hexagonal Ti2AlN (space group P6_3/mmc), Cl interstitial, p(Cl2) = 1 bar, compound formation neglected | PBEsol on rescaled r²SCAN geometries (remark: not checked against measurements) | log₁₀ solubility of Cl (Cl/host atomic ratio) at 100 °C -30.2 | log₁₀ solubility of Cl (Cl/host atomic ratio) at 400 °C -19.1 | log₁₀ solubility of Cl (Cl/host atomic ratio) at 800 °C -13.9